Computed values

crystal, system, theory, result
additional H adatom on Rh(111) already carrying 13.9 H atoms/nm², slab area 1.01 × 10⁻¹⁴ cm² per cell, rev-vdW-DF2, shortest bond from adsorbate H to surface Rh 1.82 Å
Al(acac)(CH3CH(CH2)CH3)2 on the mixed Al/Rh termination of RhAl(110), acac: acetylacetonate, rev-vdW-DF2, shortest bond from adsorbate H to surface Rh 1.91 Å; shortest bond from adsorbate C to surface Rh 2.18 Å; shortest bond from adsorbate O to surface Al 1.89 Å; shortest bond from adsorbate C to surface Al 2.54 Å; longest Al-C bond length within the adsorbate 1.98 Å; longest C-C bond length within the adsorbate 1.54 Å